First-principles data

## ZnBeS₂ [No. 33], (010) face, top layer S, then ZnBe
r2SCAN results
surface energy per unit area: 0.55 J/m^2

## La5Au2 [C2/c], (110) surface, ending in La over Au
r2SCAN results
surface energy per unit area: 0.93 J/m^2

## NiAs-type BaO [P63/mmc], (11-24) surface, ending in BaO over BaO
r2SCAN results
surface energy per unit area: 0.63 J/m^2

## Sr₃Hg₂ [No. 127], (110) face, top layer half a plane of Sr, then Sr
r2SCAN results
surface energy per unit area: 0.53 J/m^2

## Cd₃(BO₃)₂ [No. 58], (011) face, top layer O, then CdO
r2SCAN results
surface energy per unit area: 0.65 J/m^2

## La₄Pt₂Bi [No. 63], (100) face, top layer La₄Pt₂Bi, then La₄Pt₂Bi
r2SCAN results
surface energy per unit area: 0.97 J/m^2

## Ba₂BiZrO₆ [No. 2], (100) face, top layer half a plane of Bi, then O
r2SCAN results
surface energy per unit area: 0.65 J/m^2

## In6WO12 [R-3], (11-20) surface, ending in In over O, O, In and O
r2SCAN results
surface energy per unit area: 1.15 J/m^2

## BaC₂O₄ [No. 2], (012) face, top layer 2 O, then O
r2SCAN results
surface energy per unit area: 0.26 J/m^2

## trirutile Li₂TiF₆, (101) face, top layer LiF, then F
r2SCAN results
surface energy per unit area: 0.33 J/m^2

## Hf₃C₂N [No. 71], (010) face, top layer Hf₃C₂N, then Hf₃C₂N
r2SCAN results
surface energy per unit area: 1.76 J/m^2

## LaAgW₂O₈ [No. 12], (111̄) face, top layer O, then O
r2SCAN results
surface energy per unit area: 0.64 J/m^2

## AuSn2 [Pbca], (010) surface, ending in Sn over Au
r2SCAN results
surface energy per unit area: 0.70 J/m^2

## D022 VPt₃, (112) face, top layer VPt₃, then VPt₃
r2SCAN results
surface energy per unit area: 1.90 J/m^2

## LaFe₂AsN [No. 63], (112) face, top layer FeAs, then Fe
r2SCAN results
surface energy per unit area: 0.95 J/m^2

## CaZn₂In [No. 51], (001) face, top layer In, then Ca
r2SCAN results
surface energy per unit area: 0.63 J/m^2